| Compound | Space group | Method | Result |
|---|---|---|---|
| In3PAsSb | C2221 | HSE | calculated energy gap 0.53 eV |
| GaAgMg$_{2}$Se$_{4}$ | I-42m, #121 | DFT-LDA | V/N 24.8 A^3/atom |